First-principles data

TiWCSi in R3m, on the lattice of ZrWCSi | SOGGA11 | calculated band gap 0.00 eV
monoclinic HgAg$_{2}$SiS$_{3}$Te in Cm, no. 8, (010)-plane biaxial strain: +2% | HSE | calculated band gap 1.04 eV
monoclinic Au$_{2}$Ba$_{4}$SbP in P2/m, no. 10 | HSE | calculated band gap 0.44 eV
triclinic C$_{7}$H$_{6}$N$_{4}$S in P$\bar{1}$, no. 2, under 1 GPa | HSE06+D3(BJ) | calculated band gap 2.79 eV
Ba5SrLa2In8 in I4/mmm, +2% biaxial strain in the (100) plane, other dimensions held | HSE03 | calculated band gap 0.00 eV
trigonal Zr$_{5}$SSe$_{9}$ in P3m1, no. 156 | rVV10 | calculated band gap 0.29 eV
orthorhombic Co$_{2}$WHf$_{3}$Ge$_{3}$ in Amm2, no. 38 | HSE12s+SOC | calculated band gap 0.00 eV
orthorhombic MoLuN$_{3}$ in Ama2, no. 40 | HSE | calculated band gap 1.96 eV
NaSnBr3 in P1, Cm order with 57% unlike pairs | HSE | calculated band gap 2.61 eV
tetragonal NiRb$_{3}$O$_{2}$ in P4$_{2}$/mnm, no. 136 | HSE | calculated band gap 2.38 eV
triclinic C$_{14}$H$_{6}$Br$_{2}$O$_{2}$ in P$\bar{1}$, no. 2, under 6 GPa | optB86b-vdW | calculated band gap 0.91 eV
tetragonal SnIn$_{3}$Au$_{12}$ in P4/mmm, no. 123 | HSEsol | calculated band gap 0.00 eV
tetragonal Cd$_{2}$SiO$_{4}$ in I4/mmm, no. 139, in the Ca$_{2}$SiO$_{4}$ lattice | B3LYP | calculated band gap 2.73 eV
cubic InNiLi$_{2}$ in F$\bar{4}$3m, no. 216 | GGA-PBEsol | calculated band gap 0.00 eV
tetragonal CSe$_{2}$ in P4$_{2}$/mnm, no. 136 | rVV10 | calculated band gap 1.92 eV
orthorhombic In$_{2}$NiIr$_{2}$Ti$_{3}$Mg in Amm2, no. 38 | HSE | calculated band gap 0.00 eV
tetragonal CoIrZrMg in P4/nmm, no. 129 | GGA-PBEsol | calculated band gap 0.00 eV
monoclinic SbAlCl$_{6}$ in C2/m, no. 12, (010)-plane biaxial strain: -0.5% | HSE06+D3 | calculated band gap 4.55 eV
orthorhombic Na$_{3}$KI$_{4}$ in Cmmm, no. 65 | r²SCAN | calculated band gap 4.34 eV
cubic HfO$_{2}$ in Pa$\bar{3}$, no. 205 | MS2 | calculated band gap 4.09 eV; vs observed: HfO2 (amorphous): band gap = 5.7 eV (electron energy loss spectroscopy)
MnFeSe2 in P-4m2, +1.5% uniaxial strain along [001] | HSE06+D3(BJ) | calculated band gap 0.00 eV
rhombohedral SnLa$_{2}$SrO$_{6}$ in R3, no. 146, (0001)-plane biaxial strain: +1% | GW (G₀W₀@r²SCAN) | calculated band gap 5.27 eV
monoclinic SnPdTeSe$_{3}$ in P2$_{1}$, no. 4 | r²SCAN-L | calculated band gap 0.21 eV
tetragonal RhTi in P4/mmm, no. 123, +3% shear deformation between [100] and [001] | HSE | calculated band gap 0.00 eV; vs observed: unstrained RhTi (phase not stated): band gap = 0 eV (a metal, no gap)